r2SCANh run on Y18Cu6SnSi5S42 (space group R3) finished: calculated band-gap energy = 2.8 eV